Computed values

compound  space group  case  functional  remark  common logarithm of the equilibrium pair formation constant at 100 °C (pairs over the product of unbound solutes, each normalised per host atom, at infinite dilution)  common logarithm of the equilibrium pair formation constant at 400 °C (pairs over the product of unbound solutes, each normalised per host atom, at infinite dilution)
copper  Fm-3m, cubic  substitutional Co-Cl pair (both on Cu sites), 108-site supercell  DFT-r2SCAN  not checked against measurements; a lower filling of the d orbitals may be missing; only an order of magnitude, with no vibrational entropy  1.8  1.7
molybdenum  Im-3m, cubic  substitutional Cu-P pair (both on Mo sites), 108-site supercell  DFT-r2SCAN  not checked against measurements; may not be converged with the k-mesh; only an order of magnitude, with no vibrational entropy  2.7  1.9
ruthenium  P63/mmc, hexagonal  substitutional-interstitial W-H pair (W on the Ru site), 96-site supercell  RPBE on rescaled r²SCAN geometries  not checked against measurements; only an order of magnitude, with no vibrational entropy  1.5  1.4